Simulation summary

Crystal  Space group  Method  Calculated widest gap in the density of states around EF [eV]  Calculated HOMO-LUMO energy gap ΔEHL [eV]
Sn3ZnMgO8  Cm, No. 8  PBE0  4.432  4.432